Task: estimate the r2SCAN+rVV10 result for initially bare Si0.5Ge0.5(100), with buckled dimers (p(2×2)), after adsorbing 3.3 Br per nm² (cell area 1.23 nm²) (remark: one random arrangement of the alloy).
Answer: q_Br from Bader charge analysis, averaged over added Br with 1 Si in the first coordination shell -0.69 e and mean Br-Si bond distance for added Br coordinated to 1 Si 2.248 Å

Task: estimate the r²SCAN result for a random zinc-blende Al0.25In0.75As alloy.
Answer: lattice parameter a 5.996 Å, average aluminum-arsenic bond length 2.483 Å and average arsenic-indium bond length 2.637 Å

Q: What does r2SCAN on HSE06 geometries give for a carbon interstitial defect in monoclinic zirconium oxide in P2₁/c (charge -1, spin 1/2, about C1 symmetry, nucleus: Zr with 7 O at 2.05 to 2.34 Å and 1 C at 2.47 Å, 2.47 Å from the atom with the most spin) (remark: this charge is never the stable one)?
A: The ⁹¹Zr nuclear quadrupole coupling constant (NQCC) is -27.1 MHz and the net spin within the atom's Voronoi cell is 0.104 electrons.

Task: estimate the r²SCAN result for a Zn atom (bonded to 4 O; 3.71 Å from the defect) at interstitial H (charge -1; as H on metal; nearest metals Zn at 1.7 Å, In at 2.0 Å, Ga at 2.9 Å, Zn at 2.9 Å and Zn at 3.2 Å) in amorphous In-Ga-Zn-O (In:Ga:Zn = 3:1:2) (remark: not checked against measurements; a learned potential made the glass; usually not the lowest form at this charge; without the cell's charged background, about 0.2 eV higher per unit of positive charge; with the core hole its sign may differ).
Answer: initial-state ΔBE(Zn 1s) vs. the Zn mean in the defect-free film -0.01 eV and initial-state Zn 1s core-level shift (CLS) from the same atom's binding energy in the pristine structure 0.16 eV